Q: What does transition-state theory on optB88-vdW//r2SCAN+rVV10 give for the reaction C2H5O* + H2 → EtOH + H* at a full inhibitor layer of ethanol (bound by EtOH + OH* → C2H5O* + H2O; 3.4 per nm²) on a-SiO2 slab with 4.1 surface OH per nm² (A = 1.45 nm², P = 10 Pa) (remark: r2SCAN+rVV10 missed its lab check on layers' densities and losses; one patch of a glass that a learned potential made; the saddle covers only part of the step; the slab has a lower form)?
A: The log10(r_net / s⁻¹) per site at 150 °C, competing reactions neglected is -23.5, the log10(r_net / s⁻¹) per site at 250 °C, competing reactions neglected is -18.4, the log10(r_net / s⁻¹) per site at 350 °C, competing reactions neglected is -15.0 and the log10(r_net / s⁻¹) per site at 450 °C, competing reactions neglected is -12.6.